First-principles data

Q: What does r2SCAN, for the best-conducting or the mean polarisation give for DyIr2Si2 (P4/nmm) (wavelength: 633, thickness: 10) (remark: above a zero of ε1 at 1.51 eV that is too damped to count)?
A: The energy of the lowest plasmon for the best-conducting or the mean polarisation is 20.41 eV.

Q: What does r2SCAN, for the best-conducting or the mean polarisation give for Co4Be3B (P4/mmm) (remark: above a zero of ε1 at 1.69 eV that is too damped to count)?
A: The energy of the lowest plasmon for the best-conducting or the mean polarisation is 17.55 eV.

Task: estimate the r2SCAN+rVV10, for the best-conducting or the mean polarisation result for Ca2RuGe2 (C2/m) (remark: above a zero of ε1 at 1.14 eV that is too damped to count).
Answer: energy of the lowest plasmon for the best-conducting or the mean polarisation 15.12 eV

Q: What does r2SCAN, for the best-conducting or the mean polarisation give for HoMn2 (P6_3/mmc)?
A: The energy of the lowest plasmon for the best-conducting or the mean polarisation is 14.05 eV.